Simulation summary

With DFT-PBEsol, we obtain for tetragonal CaMgZn2Al (space group I-4m2, no. 119) a formation energy of -0.2 eV/atom.